GeSe, sheet, +0.75% in-plane biaxial strain; PET-OMat-S (machine-learned potential); E(ε) − E(0): 0.714 meV/atom; avg. in-plane σ$_{2D}$ (tension > 0): 0.349 N/m
MoReO$_6$ (P4/nmm, tetragonal), (001) biaxial strain, ε = -4.5%; MACE-MPA-0 (machine-learned potential); E(ε) − E(0): 55.78 meV/atom; average in-plane stress (tensile positive): -11.25 GPa
CaGa4O7 (C2/c), -2% biaxial strain in the (001) plane; PET-OMAD-S+D3(BJ) (machine-learned potential); E(ε) − E(0): 6.301 meV/atom; average in-plane stress (tensile positive): -3.874 GPa
InCa (Pm$\bar{3}$m, cubic), under uniaxial strain of +2% in the [111] direction; PET-MAD-S 1.6 (machine-learned potential); E(ε) − E(0): 2.831 meV/atom; uniaxial stress σ (positive in tension): 1.532 GPa
clausthalite (PbSe), +1.6% strain along [110], no Poisson relaxation; GFN1-xTB (tight binding); E(ε) − E(0): 3.309 meV/atom; uniaxial stress σ (positive in tension): 2.513 GPa
ordered InP$_{0.25}$As$_{0.75}$ (R3m, rhombohedral), (0001) biaxial strain, ε = +4.5%; PBE+D3(BJ); E(ε) − E(0): 37.92 meV/atom; average in-plane stress (tensile positive): 4.423 GPa
PbSi$_5$N$_8$ (R$\bar{3}$m, rhombohedral), (0001) biaxial strain, ε = +1.5%; DFT (PBE); E(ε) − E(0): 7.615 meV/atom; average in-plane stress (tensile positive): 8.377 GPa
Al$_2$MgO$_4$ spinel, (001) biaxial strain, ε = -1%; DFT (PBEsol); E(ε) − E(0): 1.618 meV/atom; average in-plane stress (tensile positive): -2.545 GPa
NbLaPb$_2$O$_6$ (Pmm2, orthorhombic), -3% strain along [001], no Poisson relaxation; DFT (PBEsol); E(ε) − E(0): 3.050 meV/atom; uniaxial stress σ (positive in tension): -1.570 GPa
PdFeSi$_4$ (R$\bar{3}$m, rhombohedral), under biaxial strain of -2.25% in the (0001) plane, other dimensions fixed; PET-OMAD-S (machine-learned potential); E(ε) − E(0): 16.22 meV/atom; average in-plane stress (tensile positive): -8.766 GPa
ordered Hf$_{0.5}$Zr$_{0.5}$O$_2$ (P$\bar{4}$m2, tetragonal), (001) biaxial strain, ε = +1.2%; MACE-MPA-0 (machine-learned potential); E(ε) − E(0): 5.496 meV/atom; average in-plane stress (tensile positive): 6.261 GPa
ScTe (P6$_3$/mmc, hexagonal), under uniaxial strain of +2% in the [0001] direction; DFT (r2SCAN); E(ε) − E(0): 1.709 meV/atom; uniaxial stress σ (positive in tension): 1.130 GPa
ReNb$_3$S$_4$Se$_4$ (P3m1, trigonal), (0001) biaxial strain, ε = +2%; PBE+D3(BJ); E(ε) − E(0): 9.351 meV/atom; average in-plane stress (tensile positive): 4.017 GPa
ordered Mg$_{0.5}$Cd$_{0.5}$HfO$_3$ (R3, rhombohedral), applied [0001]–[11$\bar{2}$0] shear of +1.12%; DFT (PBE); E(ε) − E(0): 0.256 meV/atom; τ$_{shear}$: 0.486 GPa
SiO$_2$ (C2/c, monoclinic), (010) biaxial strain, ε = -0.8%; AM05; E(ε) − E(0): 0.942 meV/atom; average in-plane stress (tensile positive): -0.657 GPa
WTa$_3$C$_2$N$_2$ (Cm, monoclinic), (100) biaxial strain, ε = +1.2%; PET-OMAD-S (machine-learned potential); E(ε) − E(0): 6.295 meV/atom; average in-plane stress (tensile positive): 7.573 GPa
ordered Hg$_{0.5}$Zn$_{0.5}$S$_{0.5}$Se$_{0.5}$ (P3m1, trigonal), under biaxial strain of +1.6% in the (0001) plane, other dimensions fixed; PET-MAD-S 1.6 (machine-learned potential); E(ε) − E(0): 4.514 meV/atom; average in-plane stress (tensile positive): 1.820 GPa
ordered WS$_{1.5}$Se$_{0.5}$ (Cm, monoclinic), (100) biaxial strain, ε = -2%; PBE+D3(BJ); E(ε) − E(0): 13.56 meV/atom; average in-plane stress (tensile positive): -6.052 GPa
ordered PbHf$_{0.8}$Zr$_{0.2}$O$_3$ (Cmm2, orthorhombic), (001) biaxial strain, ε = +1%; MACE-MPA-0 (machine-learned potential); E(ε) − E(0): 2.122 meV/atom; average in-plane stress (tensile positive): 2.286 GPa
VZrP (Pnma, orthorhombic), (100) biaxial strain, ε = -1%; SevenNet-l3i5 (machine-learned potential); E(ε) − E(0): 2.542 meV/atom; average in-plane stress (tensile positive): -2.660 GPa
TlCl (Fm$\bar{3}$m, cubic), applied [110]–[001] shear of +1.5%; PET-MAD-S 1.6 (machine-learned potential); E(ε) − E(0): 0.057 meV/atom; τ$_{shear}$: 0.032 GPa
W$_3$TaC$_2$ (P6$_3$/mmc, hexagonal), under biaxial strain of -2.25% in the (10$\bar{1}$0) plane, other dimensions fixed; PET-OMat-S (machine-learned potential); E(ε) − E(0): 26.18 meV/atom; average in-plane stress (tensile positive): -15.38 GPa
WCu$_2$S$_4$, sheet, in-plane uniaxial ε = +4%, ⊥ shortest lattice translation, other dimensions kept constant; PET-OMat-S (machine-learned potential); E(ε) − E(0): 10.54 meV/atom; uniaxial stress as force per unit width (positive for tension): 1.894 N/m
ordered InAs$_{0.75}$Sb$_{0.25}$ (Amm2, orthorhombic), (001) biaxial strain, ε = -1.5%; PET-OMat-S (machine-learned potential); E(ε) − E(0): 2.755 meV/atom; average in-plane stress (tensile positive): -0.954 GPa
ordered Sn$_{0.2}$Si$_{0.8}$C (P3m1, trigonal), under uniaxial strain of +1.5% in the [11$\bar{2}$0] direction; PET-OMAD-S+D3(BJ) (machine-learned potential); E(ε) − E(0): 2.772 meV/atom; uniaxial stress σ (positive in tension): 5.338 GPa
Heusler GaMnCo$_2$ (Fm$\bar{3}$m, cubic), under uniaxial strain of +1.5% in the [110] direction; SevenNet-l3i5 (machine-learned potential); E(ε) − E(0): 1.063 meV/atom; uniaxial stress σ (positive in tension): 2.045 GPa
ordered Hg$_{0.5}$Zn$_{0.5}$Se$_{0.5}$Te$_{0.5}$ (R3m, rhombohedral), under uniaxial strain of -1% in the [11$\bar{2}$0] direction; DFT (PBE); E(ε) − E(0): 0.433 meV/atom; uniaxial stress σ (positive in tension): -0.472 GPa
sellaite (MgF$_2$), under biaxial strain of +1.6% in the (001) plane, other dimensions fixed; CHGNet 0.3.0 (machine-learned potential); E(ε) − E(0): 3.009 meV/atom; average in-plane stress (tensile positive): 2.574 GPa
Pt$_5$La (P6/mmm, hexagonal), +1.6% strain along [1$\bar{1}$00], no Poisson relaxation; PET-OMAD-S (machine-learned potential); E(ε) − E(0): 3.651 meV/atom; uniaxial stress σ (positive in tension): 3.839 GPa
ordered In$_{0.5}$Ga$_{0.5}$N (P3m1, trigonal), under uniaxial strain of +2% in the [11$\bar{2}$0] direction; MACE-MPA-0 (machine-learned potential); E(ε) − E(0): 2.703 meV/atom; uniaxial stress σ (positive in tension): 3.125 GPa
Cu$_4$NbTi (F$\bar{4}$3m, cubic), (001) biaxial strain, ε = +1%; SevenNet-0 (machine-learned potential); E(ε) − E(0): 1.177 meV/atom; average in-plane stress (tensile positive): 1.421 GPa
MgGaScO$_4$ (R3m, rhombohedral), (10$\bar{1}$0) biaxial strain, ε = +3%; PET-MAD-S 1.6 (machine-learned potential); E(ε) − E(0): 15.64 meV/atom; average in-plane stress (tensile positive): 7.265 GPa